With r2SCAN+rVV10, we obtain for CsBr4 (P21/c) a NN Br–Br separation of 2.42 Å and a shortest Cs–Br bond length of 3.59 Å.
Calculations on Rb2Pu3TiO12 (R-3) with r2SCAN+U yield a shortest Pu–O bond length of 1.92 Å, a shortest Ti–O bond length of 1.95 Å and a shortest Rb–O bond length of 3.27 Å.
Calculations on La2NiN3 (Immm) with r²SCAN yield a shortest Ni–N bond length of 1.87 Å and a shortest La–N bond length of 2.45 Å.
With r²SCAN, we obtain for TaRh3Al2 (P4/mmm) a shortest Rh–Al bond length of 2.55 Å and a shortest Ta–Rh bond length of 2.80 Å.